Formula & Symmetry & Functional & Computed E$_{g}$ [eV] \\
\hline
CaY$_{5}$P$_{4}$ & #164 & DFT (PBEsol) & 0.00 \\
NaNbO$_{2}$ & #160 & HSE06 hybrid DFT & 2.26 \\